Computed values

* WRu2Si, (110) film, about 8 Å thick (on the ordered crystal's own axes), with Co for the outermost Ru: r²SCAN density of states within about 0.2 eV of the Fermi energy 0.650 states/eV per atom
* CrCoP (Pnma): vdW-DF-C09 density of states within about 0.4 eV of the Fermi energy 1.027 states/eV per atom, spin polarization P close to the Fermi level 22.43 %, largest on-site spin moment 1.162 μB
* Hf3Zr4N7 (R3), S substituting for N (site 2 of 3), 1 in 14: r²SCAN density of states within about 0.4 eV of the Fermi energy 0.331 states/eV per atom
* AgPt4, (101) thin film, ≈10-Å-thick layer, film plane {531} in the underlying cubic frame, outermost Pt exchanged for Ni: BEEF-vdW computed electronic band gap 0.00 eV
* Nb4Ti5 (Fmmm): HSE06 computed electronic band gap 0.00 eV
* CuI, neutral V_I center in a sheet, supercell of 36 atoms: LDA (remark: doubtful: the moment doesn't fit the electron count, so bands are partly filled on this k-mesh) net spin magnetization integrated over the cell 0.543 μB, largest on-site spin moment 0.040 μB
* PdAgZnIn (F-43m): GAM formation energy per atom -0.30 eV per atom
* GaIn3Sb4 (Cm), Se_Sb center (site 6 of 8), 1/24 substitution: GGA-PBEsol (remark: doubtful) substitution energy -0.52 eV
* TiHfS4 (P21): SevenNet-l3i5 (machine-learned potential) volume per atom 18.6 Å³/atom
* LiCuIn2Se4 (I-42m), neutral In vacancy, 32-atom cell, from the pure elements: r²SCAN formation enthalpy 3.95 eV
* CeNi2Si2 (I4/mmm): HISS density of states within about 0.2 eV of the Fermi energy 0.487 states/eV per atom
* FeCa4O5(100) surface (I4/m), 14.7 Å thick film: MS-B86bl largest on-site spin moment 3.602 μB
* Ti2Hf2Se7Te (Pm), nanosheet, 1 ML: MACE-MPA-0 (machine-learned potential) (remark: doubtful: it includes the strain energy of another functional's geometry) formation energy per atom -1.17 eV per atom
* Se2S (P1), neutral Se-on-S antisite (site 1 of 2), 36-atom cell, S-rich: r2SCAN+D3(BJ) formation enthalpy 0.06 eV
* CuZnBi, Ge substituting for Bi in a sheet, 1 in 8: GGA-PBEsol density of states within about 0.4 eV of the Fermi energy 0.280 states/eV per atom
* In5CaO8 (F-43m), Sn_In center (4-fold site), 1/20 substitution: GGA-PBEsol density of states within about 0.4 eV of the Fermi energy 0.077 states/eV per atom
* H4FeO2Br2 (C2/m), neutral V_O center, supercell of 36 atoms: SCAN+rVV10 net spin magnetization integrated over the cell 16 μB, largest on-site spin moment 3.649 μB
* NaFeGe2O6 (C2/c), (001) surface, 10.5 Å film: HISS (remark: not the ground state) magnetic moment 0.50 μB/atom
* Sn2Lu(001) surface (Cmcm), 8.5 Å thick film: BEEF-vdW electron work function 4.13 eV
* Ta2MoGe2Si4 (C2), neutral Si vacancy (next to 2 Ge, 3 Mo, 3 Si and 2 Ta), 27-atom cell, from the pure elements: r²SCAN formation enthalpy 1.29 eV
* IrY2Si2(100) surface (P4/mbm), 12.9 Å thick film: HSE06 computed electronic band gap 0.00 eV
* SrBa2Ge6 (Immm), La_Sr center, 1/4 substitution: r2SCAN+SOC density of states within about 0.4 eV of the Fermi energy 0.264 states/eV per atom
* 3C-SiC (F-43m): TPSSh computed width of the largest electronic gap close to E_F 1.938 eV, computed HOMO-LUMO energy gap ΔE_HL 1.938 eV [measured: band gap = 2.36 eV (3C, 298 K)]
* In2Ir (I4/mcm): HSEsol density of states within about 0.2 eV of the Fermi energy 0.379 states/eV per atom
* Zn2CdMg2Se5 (P1), neutral V_Mg center (site 2 of 2), supercell of 30 atoms: r²SCAN computed width of the largest electronic gap close to E_F 1.508 eV, computed HOMO-LUMO energy gap ΔE_HL 0.000 eV
* Mn6YGe6 (P6/mmm), As_Ge center (site 2 of 3), 16.7% As doping: rVV10 density of states within about 0.4 eV of the Fermi energy 0.581 states/eV per atom, spin polarization P close to the Fermi level -4.01 %, net spin magnetization integrated over the cell 11.35 μB, largest on-site spin moment 2.021 μB
* Sc4As3Te (Cmmm): OFR2 density of states within about 0.4 eV of the Fermi energy 0.304 states/eV per atom
* Ni5Fe3 (Cmmm): HSE06 density of states within about 0.4 eV of the Fermi energy 0.269 states/eV per atom, spin polarization P close to the Fermi level -15.24 %, largest on-site spin moment 3.467 μB
* Cs3ClBr2 (P-3m1): GGA-PBEsol bulk modulus B 13 GPa
* Ni8BC3 (P422): LDA (remark: doubtful: it includes the strain energy of another functional's geometry) formation energy referenced to the I4/mcm phases of Ni2B and Ni2C -2.397 meV atom⁻¹
* YScHf2P4 (P2/m), As substituting for P (next to 3 Hf, 1 Sc and 2 Y), 1 in 16: r²SCAN lattice parameter along the a axis 6.543 Å, b 3.785 Å, cell length c 6.601 Å, mean distance between the dopant and its 6 nearest neighbours 2.733 Å, volumetric strain based on volume per atom 0.588 %
* AlNaP2Se6, As_P center in a sheet, 7.14% As doping: HSE06 vertical distance between the top and bottom atoms 3.498 Å, mean distance between the dopant and its 4 nearest neighbours 2.325 Å, relative change in area per atom 0.290 %